Computed values

## Ni4Pt5 in P1
r2SCAN results
stiffness matrix element C24: 8.1 GPa
stiffness matrix element C25: 5.0 GPa
stiffness matrix element C26: 1.1 GPa
stiffness matrix element C34: -5.7 GPa
stiffness matrix element C35: -23.9 GPa
stiffness matrix element C36: -23.1 GPa